Within DFT (r2SCAN), an O atom (bonded to 1 In, 1 Ga and 2 Zn; 2.98 Å from the defect) at an O vacancy holding one H (charge +1; as H on metal; the missing O was bonded to 1 In and 3 Zn; nearest metals Zn at 1.8 Å, Zn at 2.0 Å, In at 2.2 Å, Zn at 2.6 Å and Ga at 3.3 Å) in amorphous-phase InGaZnO4 (remark: not checked against measurements; a learned potential made the glass; without the cell's charged background, about 0.2 eV higher per unit of positive charge; with the core hole its sign may differ) is found to have an initial-state O 1s binding-energy shift (relative to its element's mean in the defect-free film) of 0.34 eV and an initial-state O 1s binding-energy shift (relative to the same atom without the defect) of 0.19 eV.